Calculated properties

formula; symmetry; system; functional; remark; result; experimental value
BaY2MgO5; Immm; (100) surface; DFT (r2SCAN); -; surface formation energy 1.32 J/m2; -
Bi₂ZnTiO₆ (bismuth zinc titanate); #107; -; G₀W₀@r2SCAN; -; theoretical fundamental band gap from G₀W₀ 2.76 eV; -
NiAl (B₂) (Al richness: 0.15); -; -; our DFT code (PBE, five facets); -; exposure percentage of the dominant crystal planes 98.3 %; -
Bi₂Mn₁₂O₂₅; #87; -; r2SCAN+U; the magnetic order is undecided; "maximum local moment m_max 3.20 μ_B; magnetization 1.10 T; absolute value of the spin polarization at EF 100 %; magnetic energy difference ΔE = E_other − EFM (lowest-energy other order) 3 meV per magnetic atom"; -
ThP₂; #11; (201) surface; r2SCAN+rVV10; -; work function 3.84 eV; -
LiCuSb; #216; -; DFT (r2SCAN); -; net spin moment 0.00 μB/atom; -
Lu₂Zr₃Pt₃; #40; -; DFT (r2SCAN); -; average volume per atom 20.6 Å³/atom; -
Cu Σ5(310) with Nb; -; -; VASP (PBEsol); -; "interface separation work (W_sep) 3.75 J/m2; ΔE_seg -1.38 eV per solute; embrittlement potency -1.10 eV per solute; segregation energy E_seg of the most weakly bound solute atom -1.38 eV"; -
Rb₂ZnO₂; #72; -; DFT (r2SCAN); -; formation enthalpy -1.42 eV atom⁻¹; -
CaMgS₂; #227; -; DFT (r2SCAN); -; average volume per atom 20.2 Å³/atom; -
Hf₂Ni; #140; -; DFT (r2SCAN); -; "calculated density 12.98 g/cm^3; decomposition energy (negative if stable) 13 meV atom⁻¹; cohesive energy 6.11 eV atom⁻¹; DOS at the Fermi level 0.65 per eV per atom"; -
WC-type tantalum nitride; -; -; r2SCAN+rVV10; -; formation enthalpy -1.42 eV atom⁻¹; TaN (phase not stated): formation enthalpy = -1.26 eV/atom (298 K)